{"compound": "ordered Ta0.5Nb0.5As0.5P0.5", "space_group": "Imm2, #44", "system": "+1% biaxial strain in the (100) plane", "method": "LDA", "remark": "doubtful: the k-mesh, or the interpolation on it, may be too coarse", "mean density of states in a window of roughly ±0.2 eV centred on EF [states/eV per atom]": 0.148}
{"compound": "lead titanium hafnium sulfide PbTi2HfS6", "space_group": "P4/mmm, #123", "method": "PBE", "mean density of states in a window of roughly ±0.2 eV centred on EF [states/eV per atom]": 0.577}
{"compound": "ReNbS2Se2", "space_group": "P-6m2, #187", "system": "+1% uniaxial strain along [1-100]", "method": "LDA", "mean density of states in a window of roughly ±0.2 eV centred on EF [states/eV per atom]": 0.713}
{"compound": "α-ThSi2-type lanthanum disilicide", "system": "+2.25% shear strain between [110] and [001]", "method": "r²SCAN+D3(BJ)", "mean density of states in a window of roughly ±0.2 eV centred on EF [states/eV per atom]": 0.429}